Formula & Space group & Case & Method & Remark & Result \\
\hline
Cd1 Mg1 Se2 & P3m1, No. 156 & - & LDA & - & G$_{Hill}$ 15.08 GPa; polycrystalline Young's modulus (Hill) 41.39 GPa; single-crystal elastic constant C11 76.19 GPa; single-crystal elastic constant C12 47.13 GPa; single-crystal elastic constant C13 39.66 GPa \\
C1 Ca1 O3 & Pnma, No. 62 & uniaxial [001] strain of +2% & GGA-PBE & doubtful & hole effective mass (harmonic mean over directions) 2.886 m₀ \\